When a Ge_{As} center in luzonite Ga₀.₇₅Al₀.₂₅As (space group #215) (ordered compound, μi set to the pure elements) is calculated with rev-vdW-DF2 with HSE06 band edges (remark: not checked against measurements), the formation energy ΔEf with the Fermi level at the center of the bandgap is 1.02 eV and the most stable charge state with the Fermi level at midgap is -1 e.
We ran r2SCAN+rVV10 with HSE06 band edges on Mn on Al's site in In3AlAs4 (space group P-43m) (an ordered alloy, with the pure elements as reservoirs) (remark: not checked against measurements) and found that its formation energy ΔEf with the Fermi level at the center of the bandgap is 0.99 eV and its most stable charge state with the Fermi level at midgap is -1 e.
We ran r2SCAN with HSE06 band edges on Se on O's site in α-Ga2O3 (space group R-3c) (with the pure elements as reservoirs) (remark: not checked against measurements) and found that its formation energy ΔEf with the Fermi level at the center of the bandgap is 6.35 eV and its most stable charge state with the Fermi level at midgap is 0.00 e.
We ran HSE06 on Re on Al's site in InAlP2 (space group P-4m2) (with the pure elements as reservoirs) (remark: a hybrid suits this metal reservoir poorly; not checked against measurements) and found that its formation energy ΔEf with the Fermi level at the center of the bandgap is 3.25 eV, its most stable charge state with the Fermi level at midgap is 0.00 e, its formation energy E_f of the defect with charge +2 for a Fermi level at the top of the valence band is 2.34 eV, its formation energy E_f of the defect with charge +1 for a Fermi level at the top of the valence band is 2.54 eV, its formation energy E_f of the defect with charge 0 for a Fermi level at the top of the valence band is 3.25 eV and its formation energy E_f of the defect with charge -1 for a Fermi level at the top of the valence band is 5.04 eV.
We ran rev-vdW-DF2 with HSE06 band edges on a Gd_{Ta} center in anosovite-type Ta₃N₅ (Wyckoff 4c, CN = 6 (N), d_avg = 2.08 Å, μi = μi(elemental phase)) (remark: a lower state may be missing; the guest's 4f shell is frozen; not checked against measurements) and found that its formation energy ΔEf with the Fermi level at the center of the bandgap is 1.40 eV and its most stable charge state with the Fermi level at midgap is -2 e.
When a Mn_{Mg} center in rutile MgF₂ (space group #136) (Δμi = 0 for all elements, relative to the elemental phases) is calculated with r2SCAN with HSE06 band edges (remark: not checked against measurements), the formation energy ΔEf with the Fermi level at the center of the bandgap is 2.83 eV and the most stable charge state with the Fermi level at midgap is 0.00 e.
We ran r2SCAN with HSE06 band edges on Ta on Ga's site in Ga7AlAs8 (space group F-43m) (an ordered alloy, on the 4a site with 4 As neighbours at a mean 2.46 Å, with the pure elements as reservoirs) (remark: not checked against measurements) and found that its formation energy ΔEf with the Fermi level at the center of the bandgap is 2.27 eV and its most stable charge state with the Fermi level at midgap is 0.00 e.
When a P_{O} center in ordered Hf₀.₅Zr₀.₅O₂ (space group #65) (Wyckoff 4g, CN = 1 (Hf) + 2 (Zr), ⟨d⟩ = 2.10 Å, best-case growth for incorporation, μ − μ(element) = 0 eV for P and -3.99 eV for O) is calculated with r2SCAN with HSE06 band edges (remark: the host itself is unstable; the chemical potentials are unsure; an unsure finite-size correction; not checked against measurements), the formation energy ΔEf with the Fermi level at the center of the bandgap is 1.74 eV.
We ran r2SCAN with HSE06 band edges on a Si_{Zn} center in ordered ZnSe₀.₂₅S₀.₇₅ (space group #215) (ordered compound, μi set to the pure elements) (remark: not checked against measurements) and found that its formation energy ΔEf with the Fermi level at the center of the bandgap is 2.10 eV and its most stable charge state with the Fermi level at midgap is 2 e.
We ran rev-vdW-DF2 with HSE06 band edges on a Mgᵢ center in ordered Ga₀.₅Al₀.₅Sb (space group #115) (ordered compound, μi set to the pure elements) (remark: a lower state may be missing; the guest may have taken a host atom's site; not checked against measurements) and found that its formation energy ΔEf with the Fermi level at the center of the bandgap is 0.82 eV and its most stable charge state with the Fermi level at midgap is 0.00 e.
When an Al_{Sb} center in BiSbTe₃ (space group #10) (ordered compound, μi set to the pure elements) is calculated with HSE06 (remark: an unsure finite-size correction; not checked against measurements), the formation energy ΔEf with the Fermi level at the center of the bandgap is -0.70 eV, the most stable charge state with the Fermi level at midgap is 0.00 e and the formation energy E_f of the defect with charge 0 for a Fermi level at the top of the valence band is -0.70 eV.
When Cr on Ge's site in Ge4SeS3 (space group P-1) (an ordered alloy, on the 2i site with 2 S + 1 Se neighbours at a mean 2.48 Å, with the pure elements as reservoirs) is calculated with rev-vdW-DF2 with HSE06 band edges (remark: not checked against measurements), the formation energy ΔEf with the Fermi level at the center of the bandgap is 0.44 eV and the most stable charge state with the Fermi level at midgap is 0.00 e.
We ran rev-vdW-DF2 with HSE06 band edges on a Feᵢ center in zirconium oxide ZrO₂ (space group #29) (Δμi = 0 for all elements, relative to the elemental phases) (remark: a lower state may be missing; not checked against measurements) and found that its formation energy ΔEf with the Fermi level at the center of the bandgap is 2.92 eV and its most stable charge state with the Fermi level at midgap is 2 e.
We ran rev-vdW-DF2 with HSE06 band edges on a Sr_{B} center in Al₇BN₈ (space group #8) (ordered compound, μi set to the pure elements) (remark: not converged with the cell's size; not checked against measurements) and found that its formation energy ΔEf with the Fermi level at the center of the bandgap is 0.69 eV and its most stable charge state with the Fermi level at midgap is -1 e.
When a W_{Pb} center in galena (PbS) (space group #225) (Δμi = 0 for all elements, relative to the elemental phases) is calculated with rev-vdW-DF2 with HSE06 band edges (remark: not checked against measurements), the formation energy ΔEf with the Fermi level at the center of the bandgap is 1.82 eV and the most stable charge state with the Fermi level at midgap is 4 e.
We ran rev-vdW-DF2 with HSE06 band edges on an Y_{Bi} center in alpha-Bi₂Te₃ (Δμi = 0 for all elements, relative to the elemental phases) (remark: not checked against measurements) and found that its formation energy ΔEf with the Fermi level at the center of the bandgap is -2.80 eV and its most stable charge state with the Fermi level at midgap is 0.00 e.
We ran rev-vdW-DF2 with HSE06 band edges on interstitial Pt in ScAl7N8 (space group Cm) (an ordered alloy, with the pure elements as reservoirs) (remark: a lower state may be missing; not converged with the cell's size; not checked against measurements) and found that its formation energy ΔEf with the Fermi level at the center of the bandgap is 5.42 eV and its most stable charge state with the Fermi level at midgap is 0.00 e.
We ran r2SCAN with HSE06 band edges on a Naᵢ center in rhombohedral TiBaO₃ (Δμi = 0 for all elements, relative to the elemental phases) (remark: a lower state may be missing; not checked against measurements) and found that its formation energy ΔEf with the Fermi level at the center of the bandgap is 1.80 eV and its most stable charge state with the Fermi level at midgap is 1 e.
When Sc on Cd's site in wurtzite CdS (space group P63mc) (with the pure elements as reservoirs) is calculated with HSE06 (remark: a hybrid suits this metal reservoir poorly; not checked against measurements), the formation energy ΔEf with the Fermi level at the center of the bandgap is -3.17 eV, the most stable charge state with the Fermi level at midgap is 1 e and the formation energy E_f of the defect with charge +1 for a Fermi level at the top of the valence band is -4.29 eV.
We ran rev-vdW-DF2 with HSE06 band edges on Na on Zn's site in Zn2SnO4 (space group P4122) (on the 4a site with 6 O neighbours at a mean 2.12 Å, with the pure elements as reservoirs) (remark: not checked against measurements) and found that its formation energy ΔEf with the Fermi level at the center of the bandgap is 1.14 eV and its most stable charge state with the Fermi level at midgap is -1 e.
When a P_{S} center in zinc-blende ZnS (Δμi = 0 for all elements, relative to the elemental phases) is calculated with HSE06 (remark: not checked against measurements), the formation energy ΔEf with the Fermi level at the center of the bandgap is 2.12 eV, the most stable charge state with the Fermi level at midgap is -1 e, the formation energy E_f of the defect with charge 0 for a Fermi level at the top of the valence band is 2.83 eV and the formation energy E_f of the defect with charge -1 for a Fermi level at the top of the valence band is 3.81 eV.
When a Li_{Al} center in ordered In₀.₁₂₅Al₀.₈₇₅N (space group #8) (chemically ordered alloy, 2a site, 4 N neighbors, mean bond length 1.91 Å, elemental reservoirs) is calculated with rev-vdW-DF2 with HSE06 band edges (remark: a lower state may be missing; not checked against measurements), the formation energy ΔEf with the Fermi level at the center of the bandgap is 4.07 eV and the most stable charge state with the Fermi level at midgap is -2 e.
When interstitial K in Aurivillius-phase SrBi2Ta2O9 (space group Cmc21) (with the pure elements as reservoirs) is calculated with r2SCAN with HSE06 band edges (remark: a lower state may be missing; not checked against measurements), the formation energy ΔEf with the Fermi level at the center of the bandgap is 0.40 eV and the most stable charge state with the Fermi level at midgap is 1 e.
When a Re_{Dy} center in bixbyite Dy₂O₃ (Wyckoff 8a site with 6 O neighbours, mean distance 2.28 Å, chemical potentials set to the elemental phases) is calculated with HSE06 (remark: a hybrid suits this metal reservoir poorly; the guest's 4f shell is frozen; not checked against measurements), the formation energy ΔEf with the Fermi level at the center of the bandgap is 5.92 eV, the most stable charge state with the Fermi level at midgap is 1 e, the formation energy E_f of the defect with charge +4 for a Fermi level at the top of the valence band is -1.92 eV, the formation energy E_f of the defect with charge +3 for a Fermi level at the top of the valence band is -0.92 eV, the formation energy E_f of the defect with charge +2 for a Fermi level at the top of the valence band is 0.84 eV and the formation energy E_f of the defect with charge +1 for a Fermi level at the top of the valence band is 3.19 eV.
We ran r2SCAN+rVV10 with HSE06 band edges on a Taᵢ center in ordered Mg₀.₇₅Cd₀.₂₅Te (space group #215) (ordered compound, μi set to the pure elements) (remark: a lower state may be missing; not checked against measurements) and found that its formation energy ΔEf with the Fermi level at the center of the bandgap is 3.72 eV and its most stable charge state with the Fermi level at midgap is 2 e.
We ran rev-vdW-DF2 with HSE06 band edges on Ni on In's site in InAl3As4 (space group P-43m) (an ordered alloy, with the pure elements as reservoirs) (remark: not checked against measurements) and found that its formation energy ΔEf with the Fermi level at the center of the bandgap is 1.45 eV and its most stable charge state with the Fermi level at midgap is -1 e.
When interstitial Ag in alpha-As2Te3 (space group C2/m) (with the pure elements as reservoirs) is calculated with rev-vdW-DF2 with HSE06 band edges (remark: a lower state may be missing; not checked against measurements), the formation energy ΔEf with the Fermi level at the center of the bandgap is 0.44 eV and the most stable charge state with the Fermi level at midgap is 1 e.
We ran r2SCAN with HSE06 band edges on a Li_{B} center in c-BN (Δμi = 0 for all elements, relative to the elemental phases) (remark: not checked against measurements) and found that its formation energy ΔEf with the Fermi level at the center of the bandgap is 4.42 eV and its most stable charge state with the Fermi level at midgap is -2 e.
When a Sn_{Sb} center in orthorhombic Sb₂Se₃ (Wyckoff 4c, CN = 5 (Se), d_avg = 2.84 Å, μi = μi(elemental phase)) is calculated with rev-vdW-DF2 with HSE06 band edges (remark: not checked against measurements), the formation energy ΔEf with the Fermi level at the center of the bandgap is -0.18 eV and the most stable charge state with the Fermi level at midgap is -1 e.
When a Si_{P} center in ordered In₀.₂₅Al₀.₇₅P (space group #215) (ordered compound, μi set to the pure elements) is calculated with r2SCAN with HSE06 band edges (remark: not checked against measurements), the formation energy ΔEf with the Fermi level at the center of the bandgap is 2.33 eV and the most stable charge state with the Fermi level at midgap is -1 e.
We ran r2SCAN+rVV10 with HSE06 band edges on a Bᵢ center in ordered AlSb₀.₅As₀.₅ (space group #115) (ordered compound, μi set to the pure elements) (remark: a lower state may be missing; not checked against measurements) and found that its formation energy ΔEf with the Fermi level at the center of the bandgap is 3.49 eV and its most stable charge state with the Fermi level at midgap is 0.00 e.
When a Pt_{Zn} center in ordered Mg₀.₂₅Zn₀.₇₅Se (space group #215) (ordered compound, μi set to the pure elements) is calculated with r2SCAN with HSE06 band edges (remark: not checked against measurements), the formation energy ΔEf with the Fermi level at the center of the bandgap is 3.01 eV and the most stable charge state with the Fermi level at midgap is 0.00 e.